{"formula": "hexagonal Ca3AgGa3Sn2", "sg": "P-62m, no. 189", "xc": "r2SCAN", "Im ε_inter at ħω = 3 eV": 12, "Im ε_inter at ħω = 5 eV": 4.6}
{"formula": "tetragonal Ta5AlSi2", "sg": "I4/mcm, no. 140", "xc": "r2SCAN", "Im ε_inter at ħω = 0.5 eV": 67, "Im ε_inter at ħω = 0.75 eV": 48, "Im ε_inter at ħω = 1 eV": 41, "Im ε_inter at ħω = 1.25 eV": 35, "Im ε_inter at ħω = 1.5 eV": 27, "Im ε_inter at ħω = 2 eV": 20}
{"formula": "Y2Pt5Cu2Au", "sg": "P4/mbm", "xc": "r2SCAN", "Im ε_inter at ħω = 3 eV": 16, "Im ε_inter at ħω = 5 eV": 6.8}
{"formula": "orthorhombic ScPd5Pt6", "sg": "Immm, no. 71", "xc": "r2SCAN", "Im ε_inter at ħω = 3 eV": 13, "Im ε_inter at ħω = 5 eV": 6.1}
{"formula": "monoclinic Y6Ge3SeS2", "sg": "C2/m, no. 12", "xc": "r2SCAN", "Im ε_inter at ħω = 0.5 eV": 16, "Im ε_inter at ħω = 0.75 eV": 13, "Im ε_inter at ħω = 1 eV": 13, "Im ε_inter at ħω = 1.25 eV": 13, "Im ε_inter at ħω = 1.5 eV": 12, "Im ε_inter at ħω = 2 eV": 9.5}
{"formula": "triclinic Mg2Pd3Zn6", "sg": "P-1, no. 2", "xc": "r2SCAN", "Im ε_inter at ħω = 0.5 eV": 82, "Im ε_inter at ħω = 0.75 eV": 48, "Im ε_inter at ħω = 1 eV": 34, "Im ε_inter at ħω = 1.25 eV": 27, "Im ε_inter at ħω = 1.5 eV": 21, "Im ε_inter at ħω = 2 eV": 14}
{"formula": "cubic Y3ZrO", "sg": "Pm-3m, no. 221", "xc": "r2SCAN", "Im ε_inter at ħω = 0.5 eV": 38, "Im ε_inter at ħω = 0.75 eV": 32, "Im ε_inter at ħω = 1 eV": 30, "Im ε_inter at ħω = 1.25 eV": 28, "Im ε_inter at ħω = 1.5 eV": 21, "Im ε_inter at ħω = 2 eV": 16}
{"formula": "La2ScPd4Sb3", "sg": "P-4m2", "xc": "r2SCAN", "Im ε_inter at ħω = 3 eV": 11, "Im ε_inter at ħω = 5 eV": 7.4}
{"formula": "hexagonal Hf5Al3C", "sg": "P6_3/mcm, no. 193", "xc": "r2SCAN", "Im ε_inter at ħω = 3 eV": 11, "Im ε_inter at ħω = 5 eV": 7.2}
{"formula": "tetragonal Y2TaPt4Si3", "sg": "P-4m2, no. 115", "xc": "r2SCAN", "Im ε_inter at ħω = 0.5 eV": 51, "Im ε_inter at ħω = 0.75 eV": 25, "Im ε_inter at ħω = 1 eV": 14, "Im ε_inter at ħω = 1.25 eV": 17, "Im ε_inter at ħω = 1.5 eV": 16, "Im ε_inter at ħω = 2 eV": 12}
{"formula": "trigonal Y2RhGa6", "sg": "P-3m1, no. 164", "xc": "r2SCAN", "Im ε_inter at ħω = 0.5 eV": 69, "Im ε_inter at ħω = 0.75 eV": 60, "Im ε_inter at ħω = 1 eV": 38, "Im ε_inter at ħω = 1.25 eV": 33, "Im ε_inter at ħω = 1.5 eV": 29, "Im ε_inter at ħω = 2 eV": 20}
{"formula": "orthorhombic Ca8Cu3In4N5", "sg": "Immm, no. 71", "xc": "r2SCAN", "Im ε_inter at ħω = 0.5 eV": 1.6, "Im ε_inter at ħω = 0.75 eV": 2.1, "Im ε_inter at ħω = 1 eV": 2.6, "Im ε_inter at ħω = 1.25 eV": 9.7, "Im ε_inter at ħω = 1.5 eV": 15, "Im ε_inter at ħω = 2 eV": 14}
{"formula": "orthorhombic Sc6Pd5Si", "sg": "Cmmm, no. 65", "xc": "r2SCAN", "Im ε_inter at ħω = 3 eV": 5.7, "Im ε_inter at ħω = 5 eV": 14}
{"formula": "monoclinic Ca2CuTaO6", "sg": "P2_1/m, no. 11", "xc": "r2SCAN", "Im ε_inter at ħω = 3 eV": 1.6, "Im ε_inter at ħω = 5 eV": 2.4}
{"formula": "orthorhombic Pd6Ag5Ga", "sg": "Immm, no. 71", "xc": "r2SCAN", "Im ε_inter at ħω = 0.5 eV": 47, "Im ε_inter at ħω = 0.75 eV": 24, "Im ε_inter at ħω = 1 eV": 23, "Im ε_inter at ħω = 1.25 eV": 25, "Im ε_inter at ħω = 1.5 eV": 24, "Im ε_inter at ħω = 2 eV": 17}
{"formula": "V2Ni9Pt", "sg": "P4/mmm", "xc": "r2SCAN", "Im ε_inter at ħω = 3 eV": 16, "Im ε_inter at ħω = 5 eV": 5.7}
{"formula": "cubic HfRhIrZn", "sg": "F-43m, no. 216", "xc": "r2SCAN", "Im ε_inter at ħω = 3 eV": 8.8, "Im ε_inter at ħω = 5 eV": 12}
{"formula": "rhombohedral Ir3Se8", "sg": "R-3, no. 148", "xc": "r2SCAN", "Im ε_inter at ħω = 0.5 eV": 3.2, "Im ε_inter at ħω = 0.75 eV": 3.1, "Im ε_inter at ħω = 1 eV": 7.3, "Im ε_inter at ħω = 1.25 eV": 6.1, "Im ε_inter at ħω = 1.5 eV": 6.1, "Im ε_inter at ħω = 2 eV": 10}
{"formula": "trigonal BaIn2Ge2", "sg": "P-3m1, no. 164", "xc": "r2SCAN", "Im ε_inter at ħω = 3 eV": 20, "Im ε_inter at ħω = 5 eV": 7.2}
{"formula": "YbNiGa2", "sg": "Cmcm", "xc": "r2SCAN", "Im ε_inter at ħω = 3 eV": 13, "Im ε_inter at ħω = 5 eV": 7.3}
{"formula": "rhombohedral Y8GaGe3Se4", "sg": "R-3m, no. 166", "xc": "r2SCAN+rVV10", "Im ε_inter at ħω = 3 eV": 7.8, "Im ε_inter at ħω = 5 eV": 7.1}
{"formula": "tetragonal Sr3Ca12Al", "sg": "P4/mmm, no. 123", "xc": "r2SCAN", "Im ε_inter at ħω = 3 eV": 2.9, "Im ε_inter at ħω = 5 eV": 2.6}
{"formula": "monoclinic La3Rh2Au4", "sg": "C2/m, no. 12", "xc": "r2SCAN", "Im ε_inter at ħω = 3 eV": 10, "Im ε_inter at ħω = 5 eV": 8.4}
{"formula": "rhombohedral Sc4Pd2PtAg", "sg": "R-3m, no. 166", "xc": "r2SCAN", "Im ε_inter at ħω = 0.5 eV": 77, "Im ε_inter at ħω = 0.75 eV": 24, "Im ε_inter at ħω = 1 eV": 15, "Im ε_inter at ħω = 1.25 eV": 13, "Im ε_inter at ħω = 1.5 eV": 8.3, "Im ε_inter at ħω = 2 eV": 5.6}